With r²SCAN, we obtain for Ni6AsTe2 (space group I4mm, no. 107) a mean Bader basin volume (Ni) of 11.2 Å³, a mean Bader basin volume (As) of 14.4 Å³ and a mean Bader basin volume (Te) of 24.6 Å³.
With r²SCAN, we obtain for intermetallic Sc2Zn16In (space group R3m, no. 160) a mean Bader basin volume (Sc) of 12.9 Å³, a mean Bader basin volume (Zn) of 15.3 Å³ and a mean Bader basin volume (In) of 20.8 Å³.
With r²SCAN, we obtain for Cs2ReClF6 (space group C2/m) a mean Bader basin volume (Cs) of 36.8 Å³, a mean Bader basin volume (Re) of 10.1 Å³, a mean Bader basin volume (Cl) of 40.2 Å³ and a mean Bader basin volume (F) of 16.1 Å³.
Calculations on intermetallic Ti2VMo3 (space group Cmmm, no. 65) with r²SCAN yield a mean Bader basin volume (Ti) of 10.3 Å³, a mean Bader basin volume (V) of 11.1 Å³ and a mean Bader basin volume (Mo) of 19.8 Å³.
Calculations on Mn2O9P2 (space group Pnma, no. 62) with r2SCAN+U yield a mean Bader basin volume (Mn) of 6.8 Å³, a mean Bader basin volume (P) of 2.8 Å³ and a mean Bader basin volume (O) of 14.9 Å³.
Calculations on Rh5Sc2B2As (space group P4/mbm, no. 127) with r²SCAN yield a mean Bader basin volume (Sc) of 9.8 Å³, a mean Bader basin volume (Rh) of 16.4 Å³, a mean Bader basin volume (B) of 7.8 Å³ and a mean Bader basin volume (As) of 15.6 Å³.
With r²SCAN, we obtain for Nb2W3Mo (space group Cmmm) a mean Bader basin volume (Nb) of 14.0 Å³, a mean Bader basin volume (W) of 18.4 Å³ and a mean Bader basin volume (Mo) of 15.6 Å³.
With r²SCAN, we obtain for intermetallic Zr12TiZn3 (space group P4/mmm, no. 123) a mean Bader basin volume (Zr) of 20.6 Å³, a mean Bader basin volume (Ti) of 17.8 Å³ and a mean Bader basin volume (Zn) of 23.1 Å³.
Calculations on Tl2YBiS4 (space group P2/m) with r2SCAN+rVV10 yield a mean Bader basin volume (Tl) of 29.5 Å³, a mean Bader basin volume (Y) of 14.7 Å³, a mean Bader basin volume (Bi) of 21.7 Å³ and a mean Bader basin volume (S) of 28.7 Å³.
With r2SCAN+U, we obtain for LiFeGe2O6 (space group C2/c) a mean Bader basin volume (Li) of 3.5 Å³, a mean Bader basin volume (Fe) of 7.7 Å³, a mean Bader basin volume (Ge) of 7.5 Å³ and a mean Bader basin volume (O) of 14.6 Å³.
With r2SCAN+rVV10, we obtain for potassium thallium neptunium chloride (KTl2NpCl8) (space group P2/m, no. 10) a mean Bader basin volume (K) of 21.5 Å³, a mean Bader basin volume (Tl) of 28.7 Å³, a mean Bader basin volume (Np) of 18.3 Å³ and a mean Bader basin volume (Cl) of 34.5 Å³.
With r²SCAN, we obtain for scandium aluminum germanide (ScAl2Ge) (space group P4/mmm, no. 123) a mean Bader basin volume (Sc) of 11.3 Å³, a mean Bader basin volume (Al) of 17.0 Å³ and a mean Bader basin volume (Ge) of 23.7 Å³.
With r2SCAN+rVV10, we obtain for rubidium calcium protactinium telluride (Rb2CaPaTe4) (space group P2/m, no. 10) a mean Bader basin volume (Rb) of 30.0 Å³, a mean Bader basin volume (Ca) of 15.0 Å³, a mean Bader basin volume (Pa) of 23.8 Å³ and a mean Bader basin volume (Te) of 51.8 Å³.
Calculations on thallium tungsten fluoride (Tl2WF6) (space group P21/c, no. 14) with r2SCAN+U yield a mean Bader basin volume (Tl) of 29.9 Å³, a mean Bader basin volume (W) of 11.2 Å³ and a mean Bader basin volume (F) of 16.0 Å³.
Calculations on Sr6SbAs2I3 (space group C2/m) with r2SCAN+rVV10 yield a mean Bader basin volume (Sr) of 21.4 Å³, a mean Bader basin volume (Sb) of 55.8 Å³, a mean Bader basin volume (As) of 47.4 Å³ and a mean Bader basin volume (I) of 54.0 Å³.
With r²SCAN, we obtain for intermetallic YFe2Ga3 (space group Cmcm, no. 63) a mean Bader basin volume (Y) of 17.1 Å³, a mean Bader basin volume (Fe) of 14.7 Å³ and a mean Bader basin volume (Ga) of 17.8 Å³.
Calculations on intermetallic WNi2Rh (space group Pmmn, no. 59) with r²SCAN yield a mean Bader basin volume (W) of 13.4 Å³, a mean Bader basin volume (Ni) of 10.9 Å³ and a mean Bader basin volume (Rh) of 14.7 Å³.
Calculations on SiC3H9Cl (space group P21/m, no. 11) with r2SCAN+rVV10 yield a mean Bader basin volume (Si) of 4.6 Å³, a mean Bader basin volume (C) of 14.8 Å³, a mean Bader basin volume (H) of 7.1 Å³ and a mean Bader basin volume (Cl) of 33.6 Å³.
Calculations on lanthanum silver tin telluride (LaAgSnTe3) (space group P21/m, no. 11) with r2SCAN+rVV10 yield a mean Bader basin volume (Ag) of 20.8 Å³, a mean Bader basin volume (La) of 23.9 Å³, a mean Bader basin volume (Sn) of 24.7 Å³ and a mean Bader basin volume (Te) of 39.9 Å³.
Calculations on Ta3Mn4Al (space group P4/mmm) with r²SCAN yield a mean Bader basin volume (Ta) of 15.3 Å³, a mean Bader basin volume (Mn) of 14.4 Å³ and a mean Bader basin volume (Al) of 13.1 Å³.
With r²SCAN, we obtain for potassium cobalt palladium selenide (K2Co2PdSe4) (space group Fmmm, no. 69) a mean Bader basin volume (K) of 22.4 Å³, a mean Bader basin volume (Co) of 15.1 Å³, a mean Bader basin volume (Pd) of 21.4 Å³ and a mean Bader basin volume (Se) of 30.6 Å³.
Calculations on thallium zinc palladium fluoride (Tl3Zn2PdF9) (space group P-3m1, no. 164) with r²SCAN yield a mean Bader basin volume (Tl) of 24.8 Å³, a mean Bader basin volume (Zn) of 8.4 Å³, a mean Bader basin volume (Pd) of 14.0 Å³ and a mean Bader basin volume (F) of 12.7 Å³.
With r2SCAN+rVV10, we obtain for C7H3Cl2NO4 (space group P-1, no. 2) a mean Bader basin volume (C) of 9.0 Å³, a mean Bader basin volume (H) of 4.2 Å³, a mean Bader basin volume (O) of 15.9 Å³, a mean Bader basin volume (N) of 6.8 Å³ and a mean Bader basin volume (Cl) of 29.6 Å³.
Calculations on Li4FeNbO6 (space group C2) with r2SCAN+U yield a mean Bader basin volume (Li) of 3.0 Å³, a mean Bader basin volume (Fe) of 7.4 Å³, a mean Bader basin volume (Nb) of 8.7 Å³ and a mean Bader basin volume (O) of 13.8 Å³.
Calculations on hafnium vanadium telluride (Hf3VTe8) (space group R-3m, no. 166) with r2SCAN+rVV10 yield a mean Bader basin volume (Hf) of 14.7 Å³, a mean Bader basin volume (V) of 12.2 Å³ and a mean Bader basin volume (Te) of 38.8 Å³.
Calculations on intermetallic La2Ni4Al3 (space group Cmce, no. 64) with r²SCAN yield a mean Bader basin volume (La) of 20.7 Å³, a mean Bader basin volume (Ni) of 19.2 Å³ and a mean Bader basin volume (Al) of 11.2 Å³.
Calculations on Ca2Cu3AgGa4 (space group P-4m2) with r²SCAN yield a mean Bader basin volume (Ca) of 14.0 Å³, a mean Bader basin volume (Cu) of 18.0 Å³, a mean Bader basin volume (Ag) of 21.7 Å³ and a mean Bader basin volume (Ga) of 19.2 Å³.
Calculations on thallium silver chromium bromide (Tl2AgCrBr6) (space group P21/c, no. 14) with r2SCAN+U+rVV10 yield a mean Bader basin volume (Tl) of 30.7 Å³, a mean Bader basin volume (Ag) of 18.9 Å³, a mean Bader basin volume (Cr) of 10.3 Å³ and a mean Bader basin volume (Br) of 32.1 Å³.
With r²SCAN, we obtain for intermetallic Mg5In2Ga2 (space group Cmce, no. 64) a mean Bader basin volume (Mg) of 8.0 Å³, a mean Bader basin volume (In) of 41.4 Å³ and a mean Bader basin volume (Ga) of 37.1 Å³.
With r2SCAN+rVV10, we obtain for C7H8N2O2 (space group P-1) a mean Bader basin volume (C) of 9.7 Å³, a mean Bader basin volume (H) of 6.0 Å³, a mean Bader basin volume (O) of 15.8 Å³ and a mean Bader basin volume (N) of 12.4 Å³.
Calculations on intermetallic CaAuInAl (space group C2/m, no. 12) with r²SCAN yield a mean Bader basin volume (Ca) of 14.1 Å³, a mean Bader basin volume (Au) of 32.1 Å³, a mean Bader basin volume (In) of 25.8 Å³ and a mean Bader basin volume (Al) of 14.9 Å³.
Calculations on HfNiAu (space group Cmcm) with r²SCAN yield a mean Bader basin volume (Hf) of 12.9 Å³, a mean Bader basin volume (Ni) of 15.2 Å³ and a mean Bader basin volume (Au) of 20.8 Å³.